When VCoSi(010) surface in Pnma (3.5 Å film) is calculated with PBE (remark: doubtful), the density of states within about 0.2 eV of the Fermi energy is 0.905 states/eV per atom. When NiAs-type chromium antimonide(10-10) surface (6.8 Å film) is calculated with PBEsol, the density of states within about 0.2 eV of the Fermi energy is 0.582 states/eV per atom, the spin polarisation in the vicinity of the Fermi level is 48.72 % and the maximum local spin moment is 2.965 Bohr magnetons. We ran SCAN on IrMoO5(110) surface in Amm2 (6.8 Å film) and found that its density of states within about 0.2 eV of the Fermi energy is 0.292 states/eV per atom. When the (010) surface of Zr2PtNi in Amm2 (6.7 Å film) is calculated with vdW-DF-cx, the density of states within about 0.2 eV of the Fermi energy is 0.888 states/eV per atom. We ran optB88-vdW on a sheet of MoReS4 in Pmma (3 layers) and found that its density of states within about 0.2 eV of the Fermi energy is 0.473 states/eV per atom. When ordered NbAs0.5P0.5(010) surface in Imm2 (5.1 Å film) is calculated with PBE, the density of states within about 0.2 eV of the Fermi energy is 0.871 states/eV per atom. When PtNi2(10-11) surface in P-3m1 (10.7 Å film) is calculated with PBE, the density of states within about 0.2 eV of the Fermi energy is 1.578 states/eV per atom, the spin polarisation in the vicinity of the Fermi level is -71.31 % and the maximum local spin moment is 0.822 Bohr magnetons. When a sheet of CuSnO2 in P4mm (1 layer) is calculated with LDA (remark: doubtful), the density of states within about 0.2 eV of the Fermi energy is 0.327 states/eV per atom. We ran r2SCAN on CoCuAl(100) surface in I4mm (7.2 Å film) and found that its density of states within about 0.2 eV of the Fermi energy is 0.864 states/eV per atom. We ran LDA on a sheet of 1T-niobium diselenide (3 layers) and found that its density of states within about 0.2 eV of the Fermi energy is 0.556 states/eV per atom. When Ta2NbIr in Fm-3m is calculated with r2SCAN, the density of states within about 0.2 eV of the Fermi energy is 0.377 states/eV per atom and the mean magnitude of the group velocity on the Fermi surface is 3.426 10⁵ m/s. We ran r2SCAN on a sheet of 1T-tantalum(IV) sulfide (2 layers) and found that its density of states within about 0.2 eV of the Fermi energy is 0.467 states/eV per atom. We ran revPBE on a (111) film of Au (about 9 Å thick, with In for the outermost Au) (remark: doubtful) and found that its density of states within about 0.2 eV of the Fermi energy is 0.382 states/eV per atom. We ran PBE on RhCoAl2(110) surface in P4/mmm (6.2 Å film) and found that its density of states within about 0.2 eV of the Fermi energy is 0.567 states/eV per atom and its maximum local spin moment is 0.380 Bohr magnetons. We ran PBE on hcp hafnium(11-20) surface in P6_3/mmc (4.8 Å film) and found that its density of states within about 0.2 eV of the Fermi energy is 1.075 states/eV per atom. We ran r2SCAN on copper(II) telluride in Fm-3m and found that its density of states within about 0.2 eV of the Fermi energy is 0.461 states/eV per atom and its mean magnitude of the group velocity on the Fermi surface is 9.997 10⁵ m/s. When the (001) surface of rock-salt ZrN in Fm-3m (11.5 Å film) is calculated with PBE, the density of states within about 0.2 eV of the Fermi energy is 0.357 states/eV per atom. When MnNi4 in I4/mmm is calculated with vdW-DF (remark: doubtful), the density of states within about 0.2 eV of the Fermi energy is 1.738 states/eV per atom. We ran PW91 on orthorhombic TiNiSi(010) surface in Pnma (3.7 Å film) and found that its density of states within about 0.2 eV of the Fermi energy is 0.863 states/eV per atom. When PtPd2(001) surface in I4/mmm (11.9 Å film) is calculated with PBEsol, the density of states within about 0.2 eV of the Fermi energy is 2.066 states/eV per atom. We ran PBE+D3(BJ) on a sheet of Ti4S4TeSe3 in P3m1 (3 layers) and found that its density of states within about 0.2 eV of the Fermi energy is 0.273 states/eV per atom. We ran PBE on dicalcium nitride(11-20) surface in R-3m (3.6 Å film) and found that its density of states within about 0.2 eV of the Fermi energy is 0.285 states/eV per atom. We ran LDA on Nb2MoN3(100) surface in Cmcm (4.4 Å film) and found that its density of states within about 0.2 eV of the Fermi energy is 0.948 states/eV per atom. We ran r2SCAN on titanium diantimonide(101) surface in I4/mcm (6.5 Å film) and found that its density of states within about 0.2 eV of the Fermi energy is 0.500 states/eV per atom.